{"formula": "orthorhombic CrF3", "sg": "Pnma, No. 62", "xc": "r2SCAN+U with spin-orbit coupling", "spin canting angle [deg]": 2.92, "weak moment m_WFM per magnetic atom [μB]": 0.150}
{"formula": "LuFeO3 orthoferrite", "xc": "r2SCAN+U with spin-orbit coupling", "spin canting angle [deg]": 0.64, "weak moment m_WFM per magnetic atom [μB]": 0.053}
{"formula": "orthorhombic MnTeO3", "sg": "Pnma, No. 62", "xc": "r2SCAN with spin-orbit coupling", "spin canting angle [deg]": 0.78, "weak moment m_WFM per magnetic atom [μB]": 0.066}
{"formula": "calcite-type FeBO3", "sg": "R-3c, No. 167", "xc": "r2SCAN+U with spin-orbit coupling", "spin canting angle [deg]": 0.75, "weak moment m_WFM per magnetic atom [μB]": 0.063}
{"formula": "rhombohedral MnTiO3", "sg": "R3c, No. 161", "xc": "r2SCAN+U with spin-orbit coupling", "spin canting angle [deg]": 0.07, "weak moment m_WFM per magnetic atom [μB]": 0.006}